DFT results

According to HSE, the (001) face of o-ErMnO3 (film thickness 5.2 Å) has a conduction band minimum below the vacuum level of 3.6 eV.
According to HISS, an O_{F} center (site 6 of 6) in a sheet of CuV2F12 (x_O = 8.33%) (remark: doubtful) has a conduction band minimum below the vacuum level of 7.5 eV.
According to optB88-vdW, the (110) face of In2AlAs3 (No. 36) (film thickness 8.2 Å) has a conduction band minimum below the vacuum level of 4.1 eV.
According to LDA, the (11-20) face of In3Al2P4Sb (No. 160) (film thickness 6.2 Å) has a conduction band minimum below the vacuum level of 4.9 eV.
At the HSE03 level, a sheet of CoCrS2Br2 (P21/m) (1 layer) shows a conduction band minimum below the vacuum level of 5.2 eV.
At the GGA-PBEsol level, the (11-20) face of RbHgBiBr6 (No. 149) (film thickness 11.0 Å) shows a conduction band minimum below the vacuum level of 4.0 eV.
According to r²SCAN, the (010) face of Ca2MnO4 (No. 55) (film thickness 4.6 Å) has a conduction band minimum below the vacuum level of 2.7 eV.
According to HSE06+D3, a freestanding sheet of ScBr2I (No. 12) (1 monolayer) has a conduction band minimum below the vacuum level of 3.6 eV.
At the HSE level, the (010) face of CoAl2TeO8 (No. 65) (film thickness 9.5 Å) shows a conduction band minimum below the vacuum level of 7.5 eV.
At the mBEEF level, the (100) face of In2Ga2S3Se3 (No. 5) (film thickness 14.3 Å) shows a conduction band minimum below the vacuum level of 5.4 eV.
At the TASK level, the (010) surface of ZrSSe (Pnma) (5.8 Å film) shows a conduction band minimum below the vacuum level of 3.7 eV.
According to optB86b-vdW, the (11-20) face of Pb2SnSeTe2 (No. 156) (film thickness 8.9 Å) has a conduction band minimum below the vacuum level of 3.9 eV.
At the HSE level, the (11-20) face of Cd4SnS3Te2 (No. 160) (film thickness 8.3 Å) (remark: doubtful: this k-mesh is coarse for a metal) shows a conduction band minimum below the vacuum level of 3.6 eV.
According to GGA-PBEsol, a (100) film of SrZnAsF (about 8 Å thick, with Sb for the outermost As) has a conduction band minimum below the vacuum level of 2.7 eV.
At the BLYP level, the (100) face of Cs2AuBr7 (No. 139) (film thickness 4.0 Å) shows a conduction band minimum below the vacuum level of 4.7 eV.
At the GGA-PBEsol level, the (11-20) face of SrZn2P2 (No. 164) (film thickness 6.1 Å) shows a conduction band minimum below the vacuum level of 3.1 eV.
According to AM05, the (100) face of PbFCl-type BaFI (film thickness 11.5 Å) has a conduction band minimum below the vacuum level of 0.7 eV.
At the LDA level, the (010) face of MgBeSe2 (No. 8) (film thickness 9.6 Å) shows a conduction band minimum below the vacuum level of 3.5 eV.
According to r2SCAN+rVV10, a freestanding sheet of MgPbBr4 (No. 10) (2 ML) has a conduction band minimum below the vacuum level of 3.5 eV.
According to HSE12, a Se_{Te}^{×} center in a sheet of Hf3S2SeTe3 (36 atoms per supercell) (remark: doubtful) has a conduction band minimum below the vacuum level of 4.5 eV.
At the HSE level, the (010) face of Bi2S2Se (No. 71) (film thickness 11.1 Å) shows a conduction band minimum below the vacuum level of 4.0 eV.
According to HSE, the (100) face of RaSr2F6 (No. 139) (film thickness 6.3 Å) has a conduction band minimum below the vacuum level of 0.8 eV.
According to SCAN+rVV10, a freestanding sheet of Sn4TeS7 (No. 156) (2 ML) (remark: doubtful) has a conduction band minimum below the vacuum level of 5.7 eV.
According to r²SCAN, the (010) face of Ge6TeSe5 (No. 8) (film thickness 11.9 Å) has a conduction band minimum below the vacuum level of 4.1 eV.